{"compound": "α-quartz SiO2", "space_group": "#154", "system": "substitutional Pt on the Si site (Pt_Si), charge +1, spin 1/2, about C2 symmetry, nucleus: O with 1 Si at 1.68 Å and 1 Pt at 1.83 Å, 1.83 Å from the atom with the most spin, mean of 2 alike", "method": "HSE", "remark": "the ground state is unsure", "isotropic part of the ¹⁷O hyperfine tensor [MHz]": 1.95, "¹⁷O anisotropic HFCC A_aniso (A∥ = A_iso + 2A_aniso) [MHz]": -22.7, "¹⁷O quadrupolar coupling constant CQ [MHz]": -7.27, "asymmetry parameter η": 0.76, "net spin within the atom's Voronoi cell [electrons]": 0.061, "PAW-sphere p spin population of the atom [electrons]": 0.045}
{"compound": "monoclinic HfO2", "system": "substitutional Ni on the Hf site (Ni_Hf), charge -2, spin 1, about C1 symmetry, nucleus: O with 3 Hf at 2.10 to 2.18 Å and 1 Ni at 2.29 Å, 2.29 Å from the atom with the most spin", "method": "PBEsol on HSE06 geometries", "isotropic part of the ¹⁷O hyperfine tensor [MHz]": -12.7, "¹⁷O anisotropic HFCC A_aniso (A∥ = A_iso + 2A_aniso) [MHz]": -3.41, "¹⁷O quadrupolar coupling constant CQ [MHz]": -0.81, "net spin within the atom's Voronoi cell [electrons]": 0.036}
{"compound": "ZnGaInO4", "space_group": "#10", "system": "W-vacancy pair (W_In–V_Zn), Ga and Zn ordered in rows, charge +2, spin 1/2, on the In site with 6 O at a mean 2.19 Å, about C1 symmetry, nucleus: O with 2 Ga at 1.86 to 2.18 Å and 2 Zn at 2.01 to 2.02 Å, 2.55 Å from the atom with the most spin", "method": "HSE", "remark": "not fully relaxed", "isotropic part of the ¹⁷O hyperfine tensor [MHz]": -15.1, "¹⁷O anisotropic HFCC A_aniso (A∥ = A_iso + 2A_aniso) [MHz]": -14.7, "¹⁷O quadrupolar coupling constant CQ [MHz]": -2.74, "asymmetry parameter η": 0.26, "net spin within the atom's Voronoi cell [electrons]": 0.081, "Ns↑ − Ns↓ in the atom's PAW sphere [electrons]": 0.003}
{"compound": "sapphire (Al2O3)", "system": "substitutional In on the Al site (In_Al), charge +1, spin 1/2, about C1 symmetry, nucleus: O with 4 Al at 1.89 to 2.10 Å, 2.39 Å from the atom with the most spin", "method": "DD-PBE0 on HSE06 geometries", "isotropic part of the ¹⁷O hyperfine tensor [MHz]": -43.5, "¹⁷O anisotropic HFCC A_aniso (A∥ = A_iso + 2A_aniso) [MHz]": -58.0, "¹⁷O quadrupolar coupling constant CQ [MHz]": -4.75, "net spin within the atom's Voronoi cell [electrons]": 0.347}